{"formula": "H-transfer step AlH(N(CH3)2)* → Al(N(CH3)2)* + H* on the Al-terminated Ni2Al3(10-11) surface", "xc": "harmonic transition-state theory on r²SCAN+rVV10//rev-vdW-DF2", "remark": "the same calculation in rev-vdW-DF2 missed its lab check on barriers; an earlier saddle may be higher", "log10 k_fwd (s⁻¹) at 200 °C": 6.6, "log10 k_fwd (s⁻¹) at 300 °C": 7.7, "log10 k_fwd (s⁻¹) at 400 °C": 8.5, "log10 of the reverse rate coefficient in s⁻¹ per surface site at 300 °C, for unit coverages of the reacting species": 8.4}
{"formula": "amorphous indium gallium zinc oxide with an atomic ratio of In:Ga:Zn = 3:2:1", "case": "O atom (bonded to 3 In; 3.96 Å from the defect) at interstitial H (charge -1; as H on metal; nearest metals Ga at 1.5 Å, In at 2.3 Å, Ga at 3.4 Å, Ga at 3.7 Å and Zn at 3.8 Å)", "xc": "r2SCAN meta-GGA", "remark": "not checked against measurements; a learned potential made the glass; usually not the lowest form at this charge; includes a lasting rearrangement of the glass; without the cell's charged background, about 0.2 eV higher per unit of positive charge; with the core hole its sign may differ", "O 1s binding energy shift in the initial-state approximation, relative to the O mean in the pristine film [eV]": -0.22, "O 1s binding energy shift in the initial-state approximation, relative to the same atom without the defect [eV]": 0.00}
{"formula": "anatase titanium(IV) oxide", "case": "Zn hopping between interstitial positions, path: the lowest for long-range travel, charge +2", "xc": "HSE06 hybrid DFT", "remark": "not checked against measurements", "E_mig [eV]": 0.66, "activation volume for migration (positive when the barrier increases with pressure) [Å^3]": 2.1, "strain derivative of the migration barrier for biaxial strain in the (001) plane (tensile positive) [meV/%]": 54, "(∂E_m/∂ε)_min over orientations, uniaxial stress along [100], tension positive [meV/%]": -60, "max. dE_m/dε over orientations (uniaxial stress ∥ [100], tensile ε > 0) [meV/%]": 103}
{"formula": "a single W adatom on Cu(111) with Mn in a quarter of its top layer", "xc": "transition-state theory on r²SCAN+rVV10 with PBEsol's prefactor", "remark": "not checked against measurements; the search for paths was incomplete; a saddle lies slightly off the traced path; functionals disagree on its spin; the added element's arrangement is assumed", "Γ_hop per path in the easiest direction at 25 °C [s⁻¹]": 1.6e+09, "Γ_hop per path in the easiest direction at 100 °C [s⁻¹]": 6.7e+09, "Γ_hop per path in the easiest direction at 250 °C [s⁻¹]": 3.4e+10, "Γ_hop per path in the easiest direction at 400 °C [s⁻¹]": 8.4e+10}
{"formula": "aqueous cleavage of the Ge-H bond of Ge(GeH3)3-H (a cluster model of germanium) by acid hydrolysis with H3O⁺", "case": "3 more waters included explicitly, 1 mol dm⁻³ etchant, proceeds directly with no adduct", "xc": "PBE0-D3(BJ)/SMD//B3LYP-D4", "remark": "this method missed its lab check; the change with temperature is unreliable; ωB97M-V's barriers for Ge and SiGe are far above those from measured etch rates", "log10 k (Eyring, per bond, k in s⁻¹, 80 °C, 1 M etchant)": -9.7, "log10 k (Eyring, per bond, k in s⁻¹, 160 °C, 1 M etchant)": -7.1}
{"formula": "Sn silicate Sn-O scission by OH⁻ (SnF3-OSi(OH)3 cluster, aqueous phase)", "case": "hydrolytic pathway, 1 M etchant, 3 added explicit waters", "xc": "ωB97M-V/SMD//B3LYP-D4", "remark": "this method missed its lab check; includes the metal's uptake of water; the metal may hold too few waters; forms with a further bridge, which can be much lower, were left out", "ΔE_elec of the reactant complex vs. separated reactants [kJ mol⁻¹]": -297.9, "ΔE‡ for Sn–O cleavage relative to separated reactants [kJ mol⁻¹]": -242.2, "electronic energy of the product complex relative to the isolated reactants [kJ mol⁻¹]": -280.7}
{"formula": "diamond cubic elemental silicon", "sg": "Fd-3m, cubic", "case": "complex formed by substitutional Au and substitutional S, charge 0, spin 1/2, about Cs symmetry, nucleus: S with 3 Si at 2.31 Å and 1 Au at 2.77 Å, part of the defect, 2.77 Å from the atom with the most spin", "xc": "r²SCAN on HSE06 geometries", "³³S nuclear quadrupole coupling constant [MHz]": 20.8, "atomic spin population (Voronoi partitioning) [electrons]": 0.011}
{"formula": "decomposition of adsorbed SiCl2 to adsorbed SiCl and adsorbed Cl on silicon-terminated HfSi(210) (indexed with b < c < a)", "xc": "harmonic transition-state theory on rev-vdW-DF2", "remark": "this method missed its lab check on barriers", "log10 k_fwd (s⁻¹) at 200 °C": 11.8, "log10 k_fwd (s⁻¹) at 300 °C": 12.0, "log10 k_fwd (s⁻¹) at 400 °C": 12.1, "log10 of the reverse rate coefficient in s⁻¹ per surface site at 300 °C, for unit coverages of the reacting species": 9.3, "log10 of the reaction probability per gas-surface collision at 300 °C": 0.0}